crystal, space group, system, method, result
trigonal Al2NP, P3m1, "biaxial ε_∥ = +1.2%, (10-10) plane", SCAN, strain energy 3.357 meV atom⁻¹; half-trace of the in-plane stress tensor (compression negative) 3.068 GPa
WC-type NbN, -, -, DFT-r2SCAN, frequency of the lowest Γ-point optical mode (negative values denote imaginary frequencies) 520.9 cm⁻¹